CaY2ZrP4 [#10], point defect Ti(Y) (site 2 of 2), on 1 of 8 sublattice sites by vdW-DF3-opt2 -> density of states within about 0.4 eV of the Fermi energy 0.186 states/eV per atom
CrAl [P4/nmm], neutral Al vacancy, 32-atom cell by v2-sregTM -> density of states within about 0.4 eV of the Fermi energy 0.666 states/eV per atom
TaNiGe [#62] by N12 -> density of states within about 0.4 eV of the Fermi energy 0.560 states/eV per atom
Y2IrNi3Ga4 [P-4m2], neutral Ga-on-Y antisite, 30-atom cell by DFT-HSE06 -> density of states within about 0.4 eV of the Fermi energy 0.380 states/eV per atom
BaMn2PAs [#107], point defect Ge(As), on 1 of 5 sublattice sites by r²SCAN+rVV10 (remark: doubtful: it relaxed to a cell whose proportions differ from the given one's by over 8%) -> density of states within about 0.4 eV of the Fermi energy 0.576 states/eV per atom, spin polarisation near the Fermi level -24.23 %, total spin moment per cell 41.7 μB, maximum local spin moment 3.994 μB
SrGa6 [#123] by vdW-DF2 -> density of states within about 0.4 eV of the Fermi energy 0.303 states/eV per atom
MgScCu4 [F-43m] by BEEF-vdW -> density of states within about 0.4 eV of the Fermi energy 0.497 states/eV per atom
Ga4As3N [#221] by DFT-r2SCAN -> density of states within about 0.4 eV of the Fermi energy 0.481 states/eV per atom, mixing enthalpy with respect to Fm-3m GaN and Fm-3m GaAs 369.1 meV per atom
CaTl3 [Pm-3m], neutral B interstitial, 32-atom cell by HSE12s -> density of states within about 0.4 eV of the Fermi energy 0.477 states/eV per atom
VNi5In [#123] by AM05 -> density of states within about 0.4 eV of the Fermi energy 0.742 states/eV per atom
Sc3Ni7P4 [#12], neutral point defect Va(Ni) (site 1 of 4), 28-site supercell by DFT-HSE06 -> density of states within about 0.4 eV of the Fermi energy 0.403 states/eV per atom
B1 yttrium phosphide, point defect S(P), on 1 of 16 sublattice sites by MS-PBEl -> density of states within about 0.4 eV of the Fermi energy 0.111 states/eV per atom
Ca2Au4AgGa3 [#115] by HISS -> density of states within about 0.4 eV of the Fermi energy 0.322 states/eV per atom
W3Cr2N5 [P-6m2], V substituting for W (site 2 of 2), 1 in 12 by DFT-HSE06 (remark: doubtful: the cell isn't fully relaxed) -> density of states within about 0.4 eV of the Fermi energy 0.442 states/eV per atom
TiMo3Se7Te [#1] by GFN1-xTB (tight binding) (remark: doubtful: it relaxed to a cell whose proportions differ from the given one's by over 8%) -> density of states within about 0.4 eV of the Fermi energy 0.488 states/eV per atom
MnGaAl [#38], point defect Mo(Mn), on 1 of 12 sublattice sites by DFT-PBEsol -> density of states within about 0.4 eV of the Fermi energy 0.541 states/eV per atom, spin polarisation near the Fermi level 0.40 %, total spin moment per cell 12.22 μB, maximum local spin moment 1.751 μB